Simulation summary

* Ga$_{2}$B$_{2}$N$_{3}$P (P-6m2), same cell size and shape as Al$_{2}$B$_{2}$N$_{3}$P: rev-vdW-DF2 average nearest-neighbour interatomic distance 1.899 Å, ⟨d⟩ from the Ga site to its 3 NNs 1.899 Å
* PtSnS$_{4}$ (Imma), [100], [010] shear strain component = +4.5%: PBEsol average nearest-neighbour interatomic distance 2.408 Å, d$_{min}$(Sn–first shell) 2.552 Å, maximum distance from Sn to its first-shell neighbors 2.592 Å